Calculated properties

According to MS0, Mo3AsP2 (space group R32) has a formation enthalpy of -0.42 eV per atom.
At the r²SCAN level, a neutral carbon vacancy (V(C)) (site 2 of 3) in Sc₈C₅ (space group C2/m, No. 12) (supercell of 26 atoms, under scandium-rich conditions) shows a ΔEf of 0.36 eV.
At the rev-vdW-DF2 level, a substitutional chlorine impurity at the fluorine site (Cl(F)) in Sr₂CN₂F₂ (space group P3̄m1, No. 164) (1/8 substitution) shows a calculated largest energy gap near the Fermi level of 3.387 eV and a calculated occupied-unoccupied gap of 3.387 eV.
At the PBEsol level, the (110) surface of Rb₂LiAlH₆ (space group Fm3̄m, No. 225) (5.6 Å thick film) shows an E_vac − E_CBM of 1.89 eV.
At the HSE06 level, the (101̄0) surface of Pt₅Ni (space group P6̄2m, No. 189) (4.1 Å thick film) shows a net magnetization of 0.78 μ_B/atom.
At the LDA level, a neutral selenium vacancy (V(Se)) in CdHg₃SeTe₃ (space group Amm2, No. 38) (32 atoms/cell) shows a calculated largest energy gap near the Fermi level of 0.281 eV and a calculated occupied-unoccupied gap of 0.281 eV.
At the PET-MAD-S 1.6 (machine-learned potential) level, the (11-20) surface of BaAg2 (space group P6/mmm) (14.4 Å film) shows a surface energy per unit area of 0.65 J/m2.
According to HSE06, the (101) surface of Fe₂CoB₂ (space group P4/mbm, No. 127) (5.0 Å thick film) has an electronic DOS in a window of about ±0.2 eV centered on the Fermi energy of 0.249 states/eV per atom, a DOS spin polarization near EF of 29.23 % and a maximum site-projected spin moment of 3.025 Bohr magnetons.
At the SG4 level, Zn₄SeSTe₂ (space group I4̄, No. 82) shows a me* of 0.10 m_0.
At the r²SCAN level, a neutral B-on-P antisite (site 1 of 7) in Ga4Al2BP7 (space group R3m) (56-atom cell) (remark: doubtful: the result may have an error that comes from the set-up or the analysis) shows an average nearest-neighbor outward relaxation at the defect site of -0.155 angstrom.
According to TASK, Bi3GaO6 (space group P21/c) (remark: doubtful) has a hole conductivity effective mass (directional harmonic mean) of 1.920 m_0.
At the PBEsol level, a neutral aluminum vacancy (V(Al)) in Ga₂AlN₂P (space group Imm2, No. 44) (30 atoms/cell) shows a net spin magnetisation per cell of 1 Bohr magnetons and a maximum site-projected spin moment of 0.264 Bohr magnetons.
According to PBEsol, Al substituting for Co in CoWP2 (space group P63/mmc) (1 in 8) has an electronic DOS in a window of about ±0.4 eV centered on the Fermi energy of 0.400 states/eV per atom.
At the HSE06 level, a substitutional gold impurity at the zinc site (Au(Zn)) (9-fold site) in Y₂PtZn₅ (space group P2₁/m, No. 11) (1/20 substitution) shows an electronic DOS in a window of about ±0.4 eV centered on the Fermi energy of 0.406 states/eV per atom.
According to SevenNet-l3i5 (machine-learned potential), the (112̄0) surface of Ru₃Rh₃Co₂ (space group R3̄m, No. 166) (4.0 Å thick film) has a surface energy per unit area of 2.45 J/m2.
According to PBEsol, the (001) surface of PdNi₄Cu₄ (space group I4/mmm, No. 139) (7.1 Å thick film) has a surface energy per unit area of 2.18 J/m2.
According to HSE06, a (010) film of Fe₅Ni (≈15-Å-thick layer, film plane {110} in the underlying cubic frame, outermost Fe exchanged for Mn) (remark: doubtful: the result may owe much to the strain of another method's geometry) has a workfunction of 3.76 eV.
At the LDA level, Sc₃SeS₂ (space group Immm, No. 71) (remark: doubtful: it includes the strain energy of another functional's geometry) shows a formation enthalpy of -2.05 eV per atom.
At the r²SCAN+rVV10 level, a sheet of tritin tetroxide (Sn₃O₄) (space group P2₁/c, No. 14) (2 monolayers) shows an E_vac − E_CBM of 3.04 eV.
At the HSE06 level, CsK₂ScP₂O₈ (space group P3̄m1, No. 164) shows a calculated largest energy gap near the Fermi level of 6.101 eV and a calculated occupied-unoccupied gap of 6.101 eV.
According to evGW0@r²SCAN, Rb2Te5 (space group C2/m) has a calculated band-gap energy of 1.32 eV.
According to r²SCAN, a substitutional cadmium impurity at the palladium site (Cd(Pd)) in Ag₂PdSn (space group P6̄m2, No. 187) (1/9 substitution) (remark: doubtful) has an electronic DOS in a window of about ±0.4 eV centered on the Fermi energy of 0.427 states/eV per atom.
According to r²SCAN+D3(BJ), TaNbCSe₂ (space group Cm, No. 8) has a calculated band-gap energy of 0.00 eV.
According to HSEsol, TaW3 (space group P4/mmm) has an electronic DOS in a window of about ±0.4 eV centered on the Fermi energy of 0.329 states/eV per atom.